DFT results

Crystal	Symmetry	System	Theory	Remark	Result
Hg₃ZnS₄	P-43m, #215	neutral sulfur vacancy (VS), supercell of 32 atoms	HISS	-	calculated largest spacing between adjacent energy levels near the Fermi level 2.241 eV; calculated energy gap between occupied and unoccupied states 2.241 eV
La₃Ir₈In	Cm, #8	gold incorporated on the iridium sublattice (AuIr) (site 2 of 4), 1 of 24 replaced	BEEF-vdW	doubtful: it includes the strain energy of another functional's geometry	ΔE_sub -0.14 eV